Computed values

| crystal | space group | system | theory | remark | calculated electronic band gap [eV] |
|---|---|---|---|---|---|
| monoclinic Ca2SiO4 (dicalcium silicate) | No. 15 | (001) face, 14.9 Å thick | HISS | - | 6.4 |
| rhombohedral ZrScN2(10-10) | No. 166 | 9.2 Å thick | HSE06 | - | 0.0 |
| ordered W0.5Mo0.5 | - | thin film exposing the (100) face, roughly 8 angstroms thick | GGA-PBEsol | - | 0.0 |
| orthorhombic ordered AlP0.5As0.5(100) | No. 29 | 3.4 Å thick | HSE06 | - | 2.7 |
| tetragonal HfSc4Mg3(110) | No. 123 | 4.5 Å thick | GGA-PBEsol | - | 0.0 |
| P8Se11S | P1 | - | rev-vdW-DF2 | doubtful: it relaxed to a cell whose proportions differ from the given one's by over 8% | 1.4 |
| rhombohedral InCdSbS(11-20) | No. 160 | 6.6 Å thick | HSE06 | - | 1.8 |
| AlAu5 | - | thin film exposing the (10-10) face, ~13 Å slab cut parallel to {11-20} of the hexagonal parent structure, with Cu occupying the outermost Au sites | HSE06 | - | 0.0 |
| HoOH | F-43m | (110) surface, 9.2 Å film | HSE06 | - | 4.2 |
| hexagonal ordered Ba0.75Sr0.25(11-20) | No. 187 | 4.3 Å thick | HSEsol | - | 0.0 |
| monoclinic RhPoAt | No. 12 | two-dimensional (2D) nanosheet, 2L | r2SCAN+D3(BJ) | - | 0.5 |
| rhombohedral Ni3CoGeSi3 | No. 146 | - | HSE06 | - | 0.0 |